Calculated properties

## Sr2CaPd2 (space group Immm)
r²SCAN results
permittivity at 633 nm (ε1): -5.5
permittivity at 633 nm (ε2): 8.7

## orthorhombic Al4NiDy (space group Cmcm)
r²SCAN results
permittivity at 633 nm (ε1): 0.80
permittivity at 633 nm (ε2): 24

## tetragonal Ga3AuPd4Sr2 (space group P-4m2)
r²SCAN results
permittivity at 633 nm (ε1): -9.2
permittivity at 633 nm (ε2): 10

## tetragonal SnTa5B2 (space group I4/mcm)
r²SCAN results
permittivity at 633 nm (ε1): 1.8
permittivity at 633 nm (ε2): 23

## monoclinic Zn3AuY (space group P2_1/m)
r²SCAN results
permittivity at 633 nm (ε1): -10
permittivity at 633 nm (ε2): 22

## Sc3Hf5As8 (space group R-3m)
r²SCAN results
permittivity at 633 nm (ε1): 5.0
permittivity at 633 nm (ε2): 8.6

## hexagonal CrTa3B8 (space group P6/mmm)
r²SCAN results
permittivity at 633 nm (ε1): -12
permittivity at 633 nm (ε2): 20

## rhombohedral SnGa6In8 (space group R-3)
r²SCAN results
permittivity at 633 nm (ε1): -40
permittivity at 633 nm (ε2): 25

## SrPtSb (space group P-6m2)
r2SCAN+rVV10 results
permittivity at 633 nm (ε1): -5.2
permittivity at 633 nm (ε2): 6.7

## orthorhombic Ga3CuY2 (space group Pmm2)
r²SCAN results
permittivity at 633 nm (ε1): -4.5
permittivity at 633 nm (ε2): 15

## tetragonal CuNi3Sr2As4 (space group P-4m2)
r²SCAN results
permittivity at 633 nm (ε1): -4.5
permittivity at 633 nm (ε2): 6.3

## tetragonal TiLaAs (space group P4/nmm)
r²SCAN results
permittivity at 633 nm (ε1): 2.7
permittivity at 633 nm (ε2): 13